First-principles data

Compound & Space group & System & Theory & Result \\
\hline
half-Heusler TiCoSb & F-43m & +2.4% biaxial strain in the (001) plane & WC & E(ε) − E(0) 16.96 meV/atom; half-trace of the in-plane stress tensor (compression negative) 6.950 GPa \\
MgO$_2$Zn & P$\bar{6}$m2 & +2% uniaxial deformation along [1$\bar{1}$00], cell otherwise fixed & PET-OMat-S (machine-learned potential) & E(ε) − E(0) 2.641 meV/atom; σ (uniaxial, tension positive) 3.574 GPa \\
cubic AlP & - & uniaxially strained by +1% along [111] & PET-OMAD-S (machine-learned potential) & E(ε) − E(0) 0.883 meV/atom; σ (uniaxial, tension positive) 1.377 GPa \\
LiF & Fm-3m & +3% uniaxial strain along [001], other dimensions held & GGA-PBE & E(ε) − E(0) 2.292 meV/atom; σ (uniaxial, tension positive) 2.743 GPa \\
TiAl3-type Ga$_3$Ta & - & ε$_{biax}$ = +2.4% in the (001) plane & PET-MAD-S 1.6 (machine-learned potential) & E(ε) − E(0) 14.21 meV/atom; half-trace of the in-plane stress tensor (compression negative) 5.881 GPa \\
perovskite KO$_3$Ta & - & (001) biaxial strain, ε$_∥$ = +2%, ε$_⊥$ = 0 & PW91 & E(ε) − E(0) 14.57 meV/atom; half-trace of the in-plane stress tensor (compression negative) 8.746 GPa \\
B2NP & Amm2 & -4.5% uniaxial strain along [100], other dimensions held & r2SCAN+rVV10 & E(ε) − E(0) 37.04 meV/atom; σ (uniaxial, tension positive) -25.74 GPa \\
wurtzite BP & P63mc & +3% uniaxial strain along [0001], other dimensions held & GGA-PBEsol & E(ε) − E(0) 14.09 meV/atom; σ (uniaxial, tension positive) 12.69 GPa \\